DFT results

Q: What does rev-vdW-DF2 give for WMo3O12 (space group Pm) (+1.5% biaxial strain in the (001) plane)?
A: The strain-induced change in total energy is 4.229 meV per atom and the mean in-plane normal stress in the tension-positive convention is 3.566 GPa.

Q: What does PBEsol give for Ti3Al (space group P63/mmc) (-2.25% biaxial strain in the (0001) plane, other dimensions held) (remark: without LO-TO splitting)?
A: The highest-frequency Γ mode without LO–TO splitting is 353 cm^-1.

Task: estimate the PBEsol result for tetragonal Ag$_2$MnGeTe$_4$ (space group I$\bar{4}$2m) (remark: not the ground state).
Answer: net magnetic moment μ 0.59 μ_B/atom

Q: What does WC give for monoclinic ordered Ge$_{1.5}$Si$_{1.5}$N$_4$ (space group C2) (+4.5% biaxial strain in the (100) plane)?
A: The theoretical band gap E$_g$ is 2.50 eV.

Q: What does LDA give for monoclinic Hf$_2$ZrWC$_4$ (space group C2/m) (-1.5% biaxial strain in the (100) plane)?
A: The near-Fermi-level density of states (DOS, window half-width ≈ 0.2 eV) is 0.296 states/eV per atom.

Q: What does PET-MAD-S 1.6 (machine-learned potential) give for rhombohedral ordered PbSe$_{0.5}$Te$_{0.5}$ (space group R$\bar{3}$m) (remark: without LO-TO splitting)?
A: The highest-frequency Γ mode without LO–TO splitting is 120 cm^-1.

Q: What does PBE give for tetragonal Sr$_2$ZrRuO$_6$ (space group P4/mmm) (at 8 GPa) (remark: doubtful)?
A: The net magnetic moment μ is 0.15 μ_B/atom.

Q: What does MACE-MPA-0 (machine-learned potential) give for dhcp Co (space group P6$_3$/mmc)?
A: The lowest optical-branch frequency at the BZ center (negative for an imaginary mode) is 98.92 cm^-1.

Q: What does PBE give for tetragonal SnGe$_2$O$_3$ (space group I4/mmm)?
A: The ΔH$_f$ is -0.80 eV/atom.

Task: estimate the MACE-MPA-0 (machine-learned potential) result for rhombohedral LaYSc$_2$O$_6$ (space group R32).
Answer: lowest optical-branch frequency at the BZ center (negative for an imaginary mode) -148.3 cm^-1

Task: estimate the LDA result for trigonal Cd$_2$MgS$_2$Se (space group P3m1) (remark: doubtful: it includes the strain energy of another functional's geometry).
Answer: ΔH$_f$ -0.88 eV/atom

Q: What does GLLB-SC give for tetragonal BaCaHf$_2$O$_6$ (space group P4/mmm) (at 5 GPa)?
A: The theoretical minimum vertical band gap is 6.917 eV.